Simulation summary

Task: estimate the LDA result for Bi incorporated on the Sn sublattice (Bi<sub>Sn</sub>) (site 2 of 2) in SnSi<sub>3</sub> in P-4m2 (on 1 of 6 sublattice sites) (remark: doubtful: it includes the strain energy of another functional's geometry).
Answer: substitution energy 1.0 eV

Q: What does PET-OMAD-S (machine-learned potential) give for Ga<sub>2</sub>Ru<sub>2</sub>Ca<sub>3</sub>Sr in Cm?
A: The V/N is 29 Å³/atom.

Task: estimate the PET-OMAD-S (machine-learned potential) result for Pb2Si7Ge in Cm.
Answer: polycrystalline transverse sound velocity 2.652 km s⁻¹ and elastic Debye temperature θ<sub>D</sub> 307.1 K

Task: estimate the r²SCAN result for the (11-20) surface of O3-NaCoO2 in R-3m (8.7 Å film) (remark: doubtful: the run may have ended in a false, metastable or unconverged electronic or spin state).
Answer: ionization energy 4.3 eV

Q: What does TASK give for the (010) face of Sn<sub>4</sub>OF<sub>6</sub> in P2<sub>1</sub>2<sub>1</sub>2<sub>1</sub> (10.7 Å slab)?
A: The ionization energy is 6.0 eV.

Q: What does HISS give for SnAgFrCl<sub>2</sub>F<sub>4</sub> in C2?
A: The G<sub>Hill</sub> is 5.84 GPa, the Young's modulus (Voigt–Reuss–Hill average) is 15.47 GPa, the highest zone-center phonon frequency of the computed cell is 550.9 cm^-1, the mixing enthalpy with respect to P312 FrAgSnF<sub>6</sub> and P312 FrAgSnCl<sub>6</sub> is -11.34 meV atom⁻¹, the Poisson's ratio (Hill) is 0.324 and the longitudinal wave velocity of the polycrystalline aggregate is 2.307 km s⁻¹.

Task: estimate the BEEF-vdW result for a neutral Ni vacancy (V<sub>Ni</sub>) in NiNbSi in Imma (36-site supercell, all Δμ = 0 relative to the elemental phases) (remark: doubtful: it includes the strain energy of another functional's geometry).
Answer: E<sub>f</sub> 2.0 eV

Task: estimate the MACE-MPA-0 (machine-learned potential) result for Sb incorporated on the Si sublattice (Sb<sub>Si</sub>) (site 1 of 2) in Ti<sub>2</sub>SiMoC<sub>4</sub> in P3m1 (on 1 of 6 sublattice sites).
Answer: substitution energy 1.6 eV